First-principles data

*MoOCl → *MoCl + *O over Mo(321) by harmonic transition-state theory on optB88-vdW//rev-vdW-DF2 (remark: the same calculation in rev-vdW-DF2 missed its lab check on barriers) => log10 of the forward rate constant in s⁻¹ (200 °C) 6.3, log10 of the forward rate constant in s⁻¹ (300 °C) 7.5, log10 of the forward rate constant in s⁻¹ (400 °C) 8.3, log10 of the backward rate constant in s⁻¹ (300 °C, per site at unit coverages) 6.4
single Mo_Si defect 0.4 Å beneath the Si-terminated TaSi2(10-12) surface by rev-vdW-DF2 => height of Mo above the clean surface's top atoms -0.15 Å, displacement of Mo from the lattice site 0.31 Å, distance from Mo to the nearest Si 2.55 Å, distance from Mo to the nearest Ta 2.64 Å, Bader charge of Mo -0.08 e, largest displacement of a host atom 0.39 Å
hydroxylated (0001) surface of wurtzite ZnO with 5.6 bridging OH groups per nm², surface O atom (bonded to H and Zn, and to In of the adsorbate; donating an H bond to O; 0.6 Å above the adsorbate-free surface's top heavy atom) beside the adsorbed product of the step O-InMe2* + H2O → O-InMe(OH)* + CH4 (earlier: InMe3 binds at O-H and loses Me as CH4), surface coverage 0.92 nm⁻² by r²SCAN+rVV10 (remark: the slab has an unscreened polarization field; the product may have lower forms) => bond length O-H 0.97 Å, bond length O-Zn 1.99 Å, bond length O-In (to the adsorbate) 2.15 Å, hydrogen-bond length from H to its acceptor (donated to O) 2.19 Å
amorphous oxide with a metal composition of In:Ga:Zn = 4:1:1, O atom (bonded to 2 In, 1 Ga and 1 Zn at 1.87 to 2.25 Å), pristine, quenched model 1 by LAK on r²SCAN geometries (remark: such values missed their lab check; a learned potential made the glass) => quadrupole coupling C_Q of ¹⁷O -1.53 MHz